Formula	Symmetry	Case	Theory	Distance between Br and its nearest neighbor Ru in the +1 charge state [Å]	Br off-site displacement, q = +1 [Å]	Distance between Br and its nearest neighbor Ru in the 0 charge state [Å]	Br off-site displacement, q = 0 [Å]
FeSi-type ruthenium monosilicide	No. 198	Br_Si defect	DFT-HSE06	2.35	0.12	2.35	0.17